DFT results

Task: estimate the HISS result for an O vacancy that has trapped two H in amorphous In–Ga oxide of composition In:Ga = 1:2 (E_F at the CBM, chemical potentials referenced to ½O2 and ½H2) (remark: a learned potential made the glass; not checked against measurements).
Answer: standard deviation over sites of the formation energy (charge +2) 0.39 eV and standard deviation over sites of the formation energy (charge 0) 0.42 eV

Task: estimate the binary-encounter-Bethe (BEB) theory on Hartree-Fock orbitals with an ωB97M-V threshold result for gaseous Os(OH)2 (name: dihydroxoosmium) (remark: not checked against measurements; its ionization threshold is unsure; Hartree-Fock's electronic state may differ from DFT's; a ground state's spin is unsure).
Answer: total electron-impact ionization cross section at 10 eV 0.165 Å², total electron-impact ionization cross section at 12 eV 0.566 Å², total electron-impact ionization cross section at 15 eV 1.45 Å², total electron-impact ionization cross section at 20 eV 3.25 Å², total electron-impact ionization cross section at 30 eV 5.92 Å² and total electron-impact ionization cross section at 50 eV 8.17 Å²